Computed values

[HSE06 hybrid DFT] sinoite (disilicon dinitride oxide), N–O defect pair (N_O–O_N), ground-state structure at each charge state q (remark: the supercell may bias an open shell's anisotropy; its two charges lie on unlike sites or axes; not checked against measurements): ε(+1/0) − E_VBM at ΔV/V = -1.5% (hydrostatic) = 1.120 eV, ε(+1/0) − E_VBM at ΔV/V = +1.5% (hydrostatic) = 1.094 eV, defect level E(+1/0) − E_v, (001) biaxial strain of -2% = 1.203 eV, defect level E(+1/0) − E_v, (001) biaxial strain of +2% = 1.050 eV, (+1/0) charge transition level above the VBM at -1% strain under uniaxial stress along [100] = 1.159 eV, (+1/0) charge transition level above the VBM at +1% strain under uniaxial stress along [100] = 1.050 eV
[HSE06 on r2SCAN geometries] amorphous GaZnO_x (Ga/Zn = 1/2), O atom (bonded to 3 Ga; 3.09 Å from the defect) at interstitial H (charge -1; as H on metal; nearest metals Zn at 1.6 Å, Zn at 1.7 Å, Ga at 2.7 Å, Zn at 3.0 Å and Ga at 3.5 Å) (remark: such values missed their lab check; a learned potential made the glass; usually not the lowest form at this charge; includes a lasting rearrangement of the glass): ¹⁷O quadrupolar coupling constant C_Q = 6.15 MHz
[HSE06-D3(BJ)//r2SCAN+rVV10 with a ωB97M-V cluster correction] β-Si3N4(10-10) surface with 4.5 NH2 groups and 4.5 NH groups per nm², etch step (*N)3Si(NH2) + HF(g) + H2O(g) → (*N)3SiF + H2O(g) + NH3(g) (HF replacing NH2, with H2O as the proton's relay), simulation cell of 1.32 nm² (remark: r2SCAN+rVV10 missed its lab check on barriers): relative TS energy (separated reactants = 0) = -0.82 eV, reverse barrier height measured from the adsorbed product state = 1.12 eV
[r2SCAN meta-GGA] zincblende zinc(II) sulfide (F-43m), vacancy–vacancy defect pair (v_S–v_Zn), charge 0, atom: Zn with 3 S at 2.24 to 2.27 Å, 2.9 Å from the defect: net Bader charge on Zn in the ground state = 0.91 e, Bader charge difference Δq of Zn (defective minus pristine crystal) = -0.03 e
[optB88-vdW//rev-vdW-DF2] the reaction Rh(CH2CHCHCH2)Cp(g) + 9 HCOOH(g) → Rh(s) + 18 CO(g) + 29/2 H2(g) (remark: this method missed its lab check, putting depositions too far uphill): reaction energy from total electronic energies = 19.32 eV, Gibbs free energy change at 200 °C for gaseous reactants and products each at 1 bar = 0.70 eV, Gibbs free energy change at 300 °C for gaseous reactants and products each at 1 bar = -2.41 eV, Gibbs free energy change at 400 °C for gaseous reactants and products each at 1 bar = -5.53 eV
[RPBE//rev-vdW-DF2] reaction SiH2I2* → SiH2I* + I* on Si-terminated tetragonal MoSi2(112) precovered with 3.6 (Cp) per nm², in-plane cell area 1.65 nm² (remark: not checked against measurements; the layer rearranges into a higher form than its reference, and a lower one may exist; the search may have missed a lower arrangement of the layer): surface reaction energy ΔE, each adsorbate in its own cell = 1.18 eV
[r2SCAN on r2SCAN+rVV10 geometries] clean NiSi(010) (Pnma setting, b the shortest axis), C atom (bonded to 3 H and C) of intact adsorbed BuSH, at a coverage of 0.89/nm² (remark: the thin slab distorts; the surface is metastable, as it has a lower form; at best metastable, as a reacted form is lower; the hole is probably overscreened in this small cell): atoms-in-molecules (AIM) charge on C with the core vacancy present and its charge counted = -1.11 e, core-hole-induced increase in the adsorbate's Bader electron count (overestimates CT) = 0.30
[TASK on r2SCAN geometries] InAs (F-43m) at a substitutional Sn doping level of 5.6×10²⁰ cm⁻³ (As-site dopant fraction x = 3.12%), neutral dopant repeated periodically, cell clamped at the dopant-free r2SCAN+rVV10 lattice, SO coupling ignored (remark: not checked against measurements): Fermi level position below the valence band maximum = 0.146 eV, height of the conduction-band minimum (CBM) above the Fermi energy = 0.676 eV
[r2SCAN meta-GGA] hexagonal carborundum (SiC) (P63mc), Si self-interstitial at the Si-core basal 90° Shockley partial, 4H polytype, Burgers vector 1/3⟨1-100⟩, line along ⟨11-20⟩, glide plane (0001), core structure: glide set, with the single-period reconstruction, one defect per 12.3 Å of line (remark: this method missed its lab check in Si; may include the metastable core's own relaxation): defect–dislocation binding energy at E_F = E_V + 0.51 eV, positive for attraction = 3.64 eV, defect–dislocation binding energy at E_F = E_V + 2.07 eV, positive for attraction = 5.83 eV
[r2SCAN with a full core hole] amorphous Ga2O3, O atom (neighbours Ga at 1.79 Å (which has 4 O), Ga at 1.86 Å (5 O), Ga at 1.95 Å (5 O)), no defects, quench #8, broadening = 1 eV, energy calibrated to expt. ZnO peak (remark: not checked against measurements; a learned potential made the glass): σ_peak (O K-edge absorption, 1st of 3 peaks) = 0.98 Mb, absolute height of the 2nd of 3 peaks in the oxygen K-edge absorption spectrum = 1.15 Mb, maximum cross-section of the 3rd of 3 peaks in the O K-edge absorption spectrum = 0.41 Mb
[HSE06 + one-dimensional multiphonon theory] low quartz (silicon(IV) oxide), C–H defect pair (C_Si–H_i), total spin moment of 0 μB in the +1 charge state and 1 μB in the 0 charge state, with a metastable structure in the 0 charge state (remark: one charge is never the lowest (negative U); one vibration describes it poorly; depends on where the coupling is taken; such values missed their lab check badly, and real capture can be far faster): hole-capture cross section of the 0 charge state at room temperature, direct multiphonon process = 9.1e-22 cm², hole-capture cross section of the 0 charge state at 150 K, direct multiphonon process = 7e-22 cm², hole-capture cross section of the 0 charge state at 450 K, direct multiphonon process = 2.4e-21 cm², C_p (300 K, direct multiphonon capture, defect charge q = 0 before capture) = 5.2e-15 cm³/s, local Arrhenius activation energy of the cross-section for capturing a hole at charge 0, near 300 K = 0.04 eV
[r2SCAN meta-GGA] amorphous In-Ga-Zn-O (In:Ga:Zn = 1:1:2), O atom (bonded to 3 In and 1 Zn; 2.87 Å from the defect) at interstitial H (charge +1; as a hydroxyl; nearest metals Zn at 2.4 Å, In at 2.6 Å, In at 2.7 Å, Zn at 2.9 Å and Zn at 3.0 Å) (remark: such values missed their lab check; a learned potential made the glass): ¹⁷O quadrupolar coupling constant C_Q = -2.23 MHz, asymmetry parameter of the nuclear quadrupole interaction = 0.73
[r2SCAN+rVV10] bare p(2x2) Ge(100) slab with buckled Ge–Ge dimers, gain peak (mostly the antisymmetric C-H stretch of CH3 bonded to N; the higher in wavenumber of 2 such) in the infrared difference spectrum (after less before, reacting groups only, field normal to the surface, 20 cm-1 line width) of the step Hf(NMe2)4 → Hf(NMe2)3* + NMe2*, in-plane cell area of 1.3 nm² (remark: the product may have lower forms): band position (harmonic approximation) = 3043 cm-1
[HSE06 on r2SCAN geometries] amorphous In-Ga-Zn-O (In:Ga:Zn = 3:1:1), O atom (bonded to 3 In and 1 Zn at 1.95 to 2.21 Å), pristine, quenched model 6 (remark: such values missed their lab check; a learned potential made the glass): ¹⁷O quadrupolar coupling constant C_Q = -1.55 MHz
[r2SCAN meta-GGA] w-aluminium nitride, Mg–S defect pair (Mg_Al–S_N), q = 0: Bader partial charge q on one aluminum atom lying 4.3 Å from the defect center = 2.40 e
[r2SCAN meta-GGA] N DB with three Ga back bonds near the HfO2/(0001) GaN interface, 1.2 Å into the GaN from interface 2, the N face, (000-1), of GaN against HfO2, total charge 0, reaction: N• + H2 → N-H + H (remark: one path at one site in one model; the released atom ends up bonded, not free; the products have a lower arrangement; only H's modes are counted; not checked against measurements): zero-point energy correction to the forward activation energy, with hydrogen = -0.084 eV, forward-barrier shift from zero-point motion with deuterium = -0.059 eV, ΔE_ZPE,rev (H) = -0.288 eV, ZPE correction to the reverse activation energy (D) = -0.204 eV, zero-point vibrational energy (ZPVE) correction to the energy of reaction, with H = 0.204 eV, zero-point energy correction to the reaction energy, with deuterium = 0.145 eV
[PBEsol on r2SCAN geometries] Si0.5Ge0.5(100)-(2×1), with one H on each dimer atom, recoil ejection of SiH from the surface, kick along the outward normal to the group SiH as a whole, which has 2 Si-Ge and 1 Si-Si bonds to the surface and whose Si lies 1.50 Å below the highest atom, 1.22 nm² cell at 0 K (remark: not checked against measurements): neutral SiH removal energy at frozen geometry = 6.77 eV
[r2SCAN+rVV10//rev-vdW-DF2] reaction Ru(C2H5)Cp(CO)2* → Ru(C2H5)(CO)2* + (Cp)* on Ru(10-15) precovered with 1.8 (Cp) per nm², in-plane cell area 1.69 nm² (remark: the same calculation in rev-vdW-DF2 missed its lab check on clean surfaces' barriers; the barrier may be far too high, as the path may not begin at the reactant's lowest pose; DFT didn't follow the whole path): E_a from the adsorbed reactant = 1.16 eV, TS energy vs. gas-phase reactant = -2.39 eV
[HSE06 hybrid DFT] monoclinic hafnium dioxide (P21/c), Al–La defect pair (Al_Hf–La_Hf), charge -1, spin 1/2, about C1 symmetry, nucleus: La with 8 O at 2.23 to 3.26 Å, part of the defect, 2.47 Å from the atom with the most spin (remark: this charge is never the stable one; the isotropic part lacks core polarization): isotropic HFCC for lanthanum-139 = 86.1 MHz, ¹³⁹La dipolar hyperfine term A_dip (A∥ = A_iso + 2A_dip) = 20.5 MHz
[PBEsol on rescaled r2SCAN geometries] cubic gold dialuminide (AuAl2) (Fm-3m), freestanding 2.34 nm thick membrane with (110) surface orientation, made, thickness of 11 atomic planes (remark: this method missed its lab check on elements' work functions): workfunction ϕ = 4.61 eV
[HISS] N on O's site near the interface of amorphous Al2O3 on amorphous InGaZn4O7, 0.3 Å into the amorphous Al2O3 from interface 1, at a site bonded to 1 Al + 1 Ga + 2 Zn (remark: one site in one model; includes a wider rearrangement of the stack; not converged with the cell's size; an unsure charge correction; the same calculation in HSE06 missed its lab check): U_eff = E(q+1) + E(q−1) − 2E(q) at q = +4 = 0.79 eV
[HSE06 hybrid DFT] wurtzite zinc monoxide (P63mc), Ag–Si defect pair (Ag_Zn–Si_Zn), charge +2, spin 1/2, about C1 symmetry, nucleus: O with 3 Zn at 1.95 to 1.98 Å and 1 Ag at 2.06 Å, 2.06 Å from the atom with the most spin: a_iso(¹⁷O) = -21.1 MHz, anisotropic ¹⁷O hyperfine coupling constant b (A∥ = a + 2b) = -25.7 MHz, quadrupolar coupling constant χ of oxygen-17 = -2.47 MHz, nuclear quadrupole coupling asymmetry η = 0.25, integrated spin magnetization in the atom's Voronoi volume = 0.152 electrons, spin-up minus spin-down s occupation in the atom's PAW sphere = 0.004 electrons
[r2SCAN+rVV10 with HSE06 band edges] orthorhombic antimony(III) selenide, interstitial W atom, chemical potentials referenced to the elemental phases (remark: a lower state may be missing; not checked against measurements): formation energy with the Fermi level at midgap = 1.84 eV, stable charge state q at midgap E_F = 3 e
[TASK on r2SCAN+rVV10 geometries] zero-bias MIM junction of FE Hf0.5Zr0.5O2(001) (Pca2_1) with W(110) on both sides, t = 8 cation layers, ordered alloy, ε_xx = ε_yy = +1%, bcc W strained to film, monodomain, abrupt interfaces, P = 0 for cubic fluorite (remark: not checked against measurements): E_⊥ in the film (normal to the film plane, negative if opposing P) = 3.3 MV/cm